DFT results

When CdBi2 in C2/m is calculated with r²SCAN+rVV10, the plasma frequency is 5.72 eV, the r.m.s. Fermi speed is 8.95 ×10⁵ m/s, the electrical resistivity times electron MFP is 14.5 ×10⁻¹⁶ Ω m², the lowest free-carrier plasma energy is 4.74 eV, the maximum plasma frequency is 6.90 eV and the ρλ along the most favorable axis is 10.9 ×10⁻¹⁶ Ω m².
We ran DFT (r2SCAN) on hexagonal Al1 In1 N2 Sc4 in #187 and found that its ΔHf is -1.28 eV/atom.